First-principles data

compound	symmetry	theory	result
AuPt<sub>4</sub>	R-3m, #166	r²SCAN+D3(BJ)-ATM	DOS within ~0.2 eV of E<sub>F</sub> 1.370 states/eV per atom
Pt<sub>4</sub>HfSe<sub>9</sub>Te	P3m1, #156	rVV10	E<sub>f</sub> -0.48 eV per atom